DFT results

| Crystal | Symmetry | Case | Method | Remark | Result |
|---|---|---|---|---|---|
| La2WMoC3 | Cm | B substituting for C (next to 1 Mo and 1 W), 6.67% B | HSE06 | - | near-Fermi-level density of states (DOS, window half-width ≈ 0.4 eV) 0.341 states/eV per atom |
| Sr3CaFe4O12 | P4/mmm | neutral Sr vacancy (site 2 of 3), 40-atom cell | GGA-PBEsol | - | near-Fermi-level density of states (DOS, window half-width ≈ 0.4 eV) 0.300 states/eV per atom; spin polarization P close to the Fermi level -22.61 %; largest on-site spin moment 2.550 μB |
| MgTiIrPt | I-4m2 | - | HSE06 | - | near-Fermi-level density of states (DOS, window half-width ≈ 0.4 eV) 0.221 states/eV per atom |
| Cs2NaVI6 | P-3m1 | - | r²SCAN | doubtful: the run may have ended in a false, metastable or unconverged electronic or spin state | near-Fermi-level density of states (DOS, window half-width ≈ 0.4 eV) 0.391 states/eV per atom; spin polarization P close to the Fermi level 86.95 %; largest on-site spin moment 2.128 μB |
| Ta₂NbTe₄ | Pm, no. 6 | - | optB88-vdW | - | near-Fermi-level density of states (DOS, window half-width ≈ 0.4 eV) 0.449 states/eV per atom |
| WIr7 | Fm-3m | neutral W vacancy, 32-atom cell | GGA-PBEsol | - | near-Fermi-level density of states (DOS, window half-width ≈ 0.4 eV) 0.795 states/eV per atom |
| KLiHgF₆ | P312, no. 149 | neutral interstitial potassium (Kᵢ), 27-atom supercell | HSE06 | doubtful: the average over energy may be far from the value at the Fermi level itself, and can even change the other way | near-Fermi-level density of states (DOS, window half-width ≈ 0.4 eV) 0.449 states/eV per atom |
| TiTe₃ | P2₁/m, no. 11 | - | LDA | - | near-Fermi-level density of states (DOS, window half-width ≈ 0.4 eV) 0.402 states/eV per atom |